Computed values

DFT-PBEsol run on CaGa₂GeTe (space group P6₃mc, No. 186), neutral O interstitial (Oᵢ), 30-atom cell finished: average DOS within approximately ±0.4 eV of the Fermi level = 0.115 states/eV per atom